Computed values

MoOBr* on Mo(110) / rev-vdW-DF2 / shortest Mo_ads–Mo_surf distance 2.43 Å / minimum bond length from adsorbed-species bromine to surface molybdenum 2.70 Å / minimum bond length from adsorbed-species oxygen to surface molybdenum 2.10 Å / intra-adsorbate Mo–Br bond length 2.53 Å / intra-adsorbate Mo–O bond length 2.10 Å